{"formula": "MoWRh6Al4", "sg": "#139", "xc": "PBEsol", "bulk modulus [GPa]": 243}
{"formula": "TlInSe (100) surface", "sg": "#12", "case": "5.4 Å film", "xc": "PBEsol", "ionization potential [eV]": 4.17}
{"formula": "YGeS", "sg": "P4/nmm", "xc": "PET-OMAD-S (machine-learned potential)", "remark": "without LO-TO splitting", "highest zone-center phonon frequency [cm⁻¹]": 277}
{"formula": "HfTaW2Si2", "sg": "#42", "xc": "PET-MAD-S 1.6 (machine-learned potential)", "formation energy [eV per atom]": -0.40}
{"formula": "Ag2SO3", "sg": "#14", "case": "Sb(S), 1 in 8", "measured": "undoped Ag2SO3 (P21/c): optical gap = 3.31 eV (powder, UV-vis diffuse reflectance)", "xc": "HSE06", "computed widest gap near the Fermi level [eV]": 2.359, "computed gap between filled and empty levels [eV]": 1.109, "net spin moment of the cell [μB]": 1, "largest spin moment on one atom [μB]": 0.270}
{"formula": "NbV2Cr", "sg": "#12", "xc": "PET-OMat-S (machine-learned potential)", "bulk modulus [GPa]": 185}
{"formula": "V5Co", "sg": "#65", "xc": "PBEsol", "remark": "without LO-TO splitting", "highest zone-center phonon frequency [cm⁻¹]": 321}
{"formula": "Rb3Te2Se", "sg": "#143", "xc": "SevenNet-0+D3(BJ) (machine-learned potential)", "remark": "doubtful: it relaxed to a cell whose proportions differ from the given one's by over 8%", "bulk modulus [GPa]": 20}
{"formula": "Hf2ZrTiTe8", "sg": "#12", "case": "2D sheet, 1 layer", "xc": "N12", "work function [eV]": 4.55}
{"formula": "In3Ga2Te5 (110) surface", "sg": "#139", "case": "12.1 Å film", "xc": "PBEsol", "surface energy [J/m²]": 0.23}
{"formula": "La2Zn3GaGe4", "sg": "#21", "case": "Ba(La), 1 in 6", "xc": "PBEsol", "lattice constant a [Å]": 6.407, "lattice constant b [Å]": 6.403, "lattice constant c [Å]": 9.717, "mean distance from the doped site to its 18 nearest neighbours [Å]": 3.426, "change in volume per atom [%]": 1.185}
{"formula": "Er4Co4B3C", "sg": "#69", "xc": "PBEsol+DMFT", "remark": "4f levels left out", "computed band gap [eV]": 0.00}
{"formula": "Mg2RuCoSb2", "sg": "#15", "case": "Al(Co), 1 in 4", "xc": "HSE06", "density of states within about 0.4 eV of the Fermi level [states/eV per atom]": 0.223, "spin polarisation near the Fermi level [%]": 29.49, "net spin moment of the cell [μB]": 4.024, "largest spin moment on one atom [μB]": 1.723}
{"formula": "HBiSe2O6", "sg": "#9", "case": "2D sheet, 2 layers", "xc": "LDA", "hole mass (harmonic mean over directions) [m_e]": 2.511}
{"formula": "Mg3CdB8", "sg": "#191", "xc": "OFR2", "density of states within about 0.4 eV of the Fermi level [states/eV per atom]": 0.212, "energy of mixing from MgB2 and CdB2 in the P6/mmm structure [meV/atom]": 11.71}
{"formula": "PdNi4In", "sg": "#216", "case": "Cu(Ni), 3.12% Cu", "xc": "r2SCAN", "density of states within about 0.4 eV of the Fermi level [states/eV per atom]": 1.070}